Simulation summary

Compound	System	Functional	Distance from Pt to O (the nearest O among the neighbors of Pt and of its starting site) [Å]	Stretching force constant between Pt and O (the nearest O among the neighbors of Pt and of its starting site) [eV/Å²]	Distance from Pt to O (the 2nd nearest O among the neighbors of Pt and of its starting site) [Å]	Stretching force constant between Pt and O (the 2nd nearest O among the neighbors of Pt and of its starting site) [eV/Å²]	Distance from Pt to O (the 3rd nearest O among the neighbors of Pt and of its starting site) [Å]	Stretching force constant between Pt and O (the 3rd nearest O among the neighbors of Pt and of its starting site) [eV/Å²]
sapphire (aluminum(III) oxide)	Pt(Al), charge -3, Pt relaxed off the site	DFT (r2SCAN)	1.96	20.9	1.99	17.9	2.36	4.0